r²SCAN+rVV10 gives NbOTe (space group Pmmn) a ΔEf of -1.43 eV atom⁻¹.
r²SCAN+rVV10 gives Fe₂CoOs (space group Fm3̄m) a density ρ of 12.04 g cm⁻³, an energy above the convex hull of competing phases of 200 meV/atom, an energy of cohesion of 5.78 eV atom⁻¹ and a total DOS at the Fermi energy of 0.33 per eV per atom.
Measurements on MnFeGaO4 (spinel, Fd-3m) find a saturation moment per atom of 0.119 μB (quenched). r²SCAN+U gives MnFeGaO4 (space group Imma) a largest atomic magnetic moment of 3.99 μB, a magnetisation μ0M of 0.00 T and a min(E_non-FM) − EFM of -120 meV per magnetic atom.
r²SCAN+rVV10 gives KNiCl₃ (space group P6₃/mmc) a ΔEf of -1.60 eV atom⁻¹.
r2SCAN meta-GGA gives VP₂ (space group C2/m) (no spin) a cell volume per atom of 13.6 A^3/atom.
HSE06 hybrid DFT predicts that Li2LuYO4 (space group Pmc21) has a calculated band gap Eg of 6.30 eV.
r²SCAN+rVV10 gives BiSb₃O₈ (space group C2) (gap: HSE06, wavelength: 589, thickness: 500) a calculated Kane energy at the minimum direct band gap of 0.18 eV.
r2SCAN meta-GGA predicts that LiInO₂ (space group R3̄m) has a K0 of 106 GPa.
r²SCAN+rVV10 predicts that CsPbBr3 (space group Cmcm) has a calculated minimum vertical gap between the valence and conduction bands of 3.14 eV.
r²SCAN+rVV10 gives RuMo₂Te₄ (space group P1̄) (no spin) a density ρ of 7.57 g cm⁻³ and an energy of cohesion of 4.46 eV atom⁻¹.
DD-r²SCANH with spin-orbit coupling predicts that marcasite-type RuP₂ (space group Pnnm) has a DD-r²SCANH direct–fundamental gap difference Eg,dir − Eg of 0.55 eV.
DFT (PBE) gives Mn₃RhB (space group P4mm) a cell volume per atom of 11.9 A^3/atom.